We ran r2SCAN+SOC on p-type carriers in monoclinic Li₂ZrO₃ and found that its Seebeck coefficient at 900 K (doping 1e+18 per cm³) is 882 μV/K, its Seebeck coefficient at 900 K (doping 1e+19 per cm³) is 684 μV/K, its Seebeck coefficient at 900 K (doping 1e+20 per cm³) is 486 μV/K and its Seebeck coefficient at 900 K (doping 1e+21 per cm³) is 292 μV/K.